First-principles data

A (001)-oriented surface of iodyl fluoride [P212121] (O-terminated, with F beneath, from the bulk band edges) was studied in HSE06 hybrid DFT, where its CBM depth below vacuum equals 5.57 eV.
The (101) surface of La3Gd5O12 [I212121] (ending in O over GdO, La2O2, GdO, O and LaO2, from the bulk band edges) was studied in r2SCAN meta-GGA, where its CBM depth below vacuum equals 0.59 eV.
Within r2SCAN meta-GGA, a (110)-oriented surface of thortveitite-type scandium pyrogermanate (terminated by 2 O, with Sc beneath, from the bulk band edges) is found to have a CBM depth below vacuum of 2.94 eV.
Within HSE06 hybrid DFT, a (100)-oriented surface of clinopyroxene zinc metasilicate (terminated by half a plane of Zn, with 2 O beneath, from the bulk band edges) is found to have a CBM depth below vacuum of 1.82 eV.
Within HSE06 hybrid DFT, a (001)-oriented surface of C7H8BNO2 [P212121] (H-terminated, with CH, H, H, CO, H, BO, C, HN and CH beneath, from the bulk band edges) is found to have a CBM depth below vacuum of 2.13 eV.
Within r2SCAN+U, a (001)-oriented surface of NiLaB3O7 [Cmme] (terminated by half a plane of B, with 2 B and 5 O beneath, from the bulk band edges) is found to have a CBM depth below vacuum of 3.28 eV.
A (010)-oriented surface of cobaltite (cobalt sulfarsenide) (S-terminated, with Co beneath, from the bulk band edges) was studied in r2SCAN meta-GGA, where its CBM depth below vacuum equals 4.65 eV.
The (111) surface of Ba3SrS4 [P4/mmm] (ending in BaS over BaS and SrS, from the bulk band edges) was studied in r2SCAN+rVV10, where its CBM depth below vacuum equals 2.12 eV.
A (10-10)-oriented surface of lanthanum aluminum vanadium sulfide (La3AlVS7) [P63] (S-terminated, with S and La beneath, from the bulk band edges) was studied in r2SCAN meta-GGA, where its CBM depth below vacuum equals 3.24 eV.
Within HSE06 hybrid DFT, the (10-10) surface of K6CdO4 [P63mc] (ending in K over 2 K, from the bulk band edges) is found to have a CBM depth below vacuum of -0.42 eV.
A (101)-oriented surface of potassium barium phosphate [Pnma] (terminated by 2 O, with K beneath, from the bulk band edges) was studied in r2SCAN meta-GGA, where its CBM depth below vacuum equals -0.04 eV.
A (0001)-oriented surface of Ge2Sb2Se5 [P-3m1] (Se-terminated, with Sb beneath, from the bulk band edges) was studied in HSE06 hybrid DFT, where its CBM depth below vacuum equals 4.50 eV.